First-principles data

compound & symmetry & system & theory & remark & magnetic moment [Bohr magnetons per atom] & experiment \\
\hline
ordered VSe$_{0.75}$S$_{1.25}$ & No. 8 & - & r2SCAN+D3(BJ)-ATM & - & 0.35 & - \\
RuCuBi2O6 & R3 & at 6 GPa & DFT (r2SCAN) & not the ground state & 0.30 & - \\
Ir$_4$Co & No. 166 & - & HISS & - & 0.43 & - \\
Fe8B3C & P422 & - & WC & - & 1.21 & - \\
Co$_3$Pt$_6$Ni$_2$Pd & No. 2 & - & PBEsol+SOC & - & 0.74 & - \\
NaMnCl3 & R-3 & +1.5% biaxial strain in the (11-20) plane & hybrid DFT (HSE06) & - & 1.00 & - \\
gupeiite (triiron silicide) & - & - & r2SCAN+rVV10 & - & 1.64 & saturation moment per atom = 1.21 μB (D0_3 (AlFe3 type), 6.5 K) \\
ThCr2Si2-type GdIr$_2$Si$_2$ & - & -2% biaxial strain in the (001) plane & DFT (r2SCAN) & - & 0.00 & - \\
LiFeF$_6$ & No. 148 & on the lattice of LiOsF6 & DFT (r2SCAN) & - & 0.38 & - \\
CrS & P63/mmc & - & DFT (r2SCAN) & not the ground state & 1.99 & - \\
TiAgF6 & P-1 & +1.5% biaxial strain in the (001) plane, other dimensions held & BLYP & - & 0.12 & - \\
Co$_7$Ag & No. 225 & on the lattice of Co7Cu & r2SCAN+rVV10 & - & 1.59 & - \\